First-principles data

We ran r2SCAN+D3(BJ) on Cs3SrPb2Cl9 (P-3m1) (remark: doubtful: it includes the strain energy of another functional's geometry) and found that its mixing energy relative to CsPbCl3 and CsSrCl3 in the Pm-3m structure is 5.118 meV per atom.
When trigonal Cs3Sr2PbCl9 (No. 164) is calculated with PBE0 (remark: doubtful: it includes the strain energy of another functional's geometry), the mixing energy relative to CsPbCl3 and CsSrCl3 in the Pm-3m structure is 4.118 meV per atom.